At the HSE06 level, cubic Mg6TiO8 (space group Fm-3m) shows a formation energy from the elements of -2.87 eV atom⁻¹.
According to PBEsol, triclinic Ni2PdSn4 (space group P1) has a formation energy from the elements of -0.35 eV atom⁻¹.
According to MACE-MPA-0 (machine-learned potential), trigonal Sc3GeS2 (space group P-3m1) has a formation energy from the elements of -1.53 eV atom⁻¹.
According to LDA, orthorhombic Rb3TaSe2Po2 (space group Fmm2) has a formation energy from the elements of -0.86 eV atom⁻¹.
According to mBEEF, orthorhombic NbRhNi (space group Amm2) (remark: doubtful: it includes the strain energy of another functional's geometry) has a formation energy from the elements of -0.39 eV atom⁻¹.
At the r2SCAN level, Pt2Au3 (space group R-3m) shows a formation energy from the elements of 0.01 eV atom⁻¹.
According to MACE-MPA-0 (machine-learned potential), tetragonal BaCo2B2 (space group I4/mmm) has a formation energy from the elements of -0.23 eV atom⁻¹.
According to PBEsol, monoclinic Ga3Al2BAs6 (space group C2) has a formation energy from the elements of -0.24 eV atom⁻¹.
According to HSE06+D3(BJ), a two-dimensional crystal of orthorhombic TaMoTe4 (space group Pmn21) (1-layer slab) (remark: doubtful: it includes the strain energy of another functional's geometry) has a formation energy from the elements of -0.17 eV atom⁻¹.
According to PBEsol, orthorhombic Al3PAsSb (space group C2221) has a formation energy from the elements of -0.35 eV atom⁻¹.
At the PET-MAD-S 1.6 (machine-learned potential) level, tetragonal MgY4In3 (space group I4/mmm) shows a formation energy from the elements of -0.53 eV atom⁻¹.
According to PBEsol, monoclinic Ga8AsP3Sb4 (space group C2/m) has a formation energy from the elements of -0.03 eV atom⁻¹.